DFT results

According to revTPSS, NbSi2CGe2 (space group P3m1, trigonal) has an average DOS within approximately ±0.2 eV of the Fermi level of 0.404 states/eV per atom.
According to LDA, In4PO4I (space group C2/m, monoclinic) (using the Bi4PO4I cell parameters) has an average DOS within approximately ±0.2 eV of the Fermi level of 0.261 states/eV per atom.
At the PBEsol level, CaMgMn2Bi4 (space group Pmm2) (at 4 GPa) (remark: doubtful) shows an average DOS within approximately ±0.2 eV of the Fermi level of 0.515 states/eV per atom.
At the LDA level, Co2Al5 (space group C2/m, monoclinic) (+2.4% (100) biaxial strain) shows an average DOS within approximately ±0.2 eV of the Fermi level of 0.442 states/eV per atom, a strain energy Es of 11.95 meV per atom and a mean in-plane normal stress in the tension-positive convention of 5.740 GPa.